Simulation summary

gaseous ReS2, name: rhenium disulfide by G0W0@ωB97X-D3(BJ)//ωB97X-D3(BJ) (remark: not checked against measurements) → binding energy of occupied level 13, counted from the highest, with levels of like energy grouped 12.4 eV, binding energy of occupied level 14, counted from the highest, with levels of like energy grouped 12.7 eV, binding energy of occupied level 15, counted from the highest, with levels of like energy grouped 13.1 eV, binding energy of occupied level 16, counted from the highest, with levels of like energy grouped 20.8 eV, binding energy of occupied level 17, counted from the highest, with levels of like energy grouped 21.5 eV
gaseous MoO2ClI, name: chloroiododioxomolybdenum by G0W0@ωB97X-D3(BJ)//ωB97X-D3(BJ) (remark: not checked against measurements) → binding energy of occupied level 13, counted from the highest, with levels of like energy grouped 25.4 eV, binding energy of occupied level 14, counted from the highest, with levels of like energy grouped 29.0 eV